Computed values

An O atom (bonded to 1 In, 2 Ga and 1 Zn at 1.85 to 2.34 Å) in amorphous InGaZnO4 (cooled at 270 K/ps) (defect-free, quenched sample 5) was studied in r²SCAN with semicore states (remark: such values missed their lab check; a learned potential made the glass), where its quadrupole coupling C_Q of ¹⁷O equals 3.63 MHz.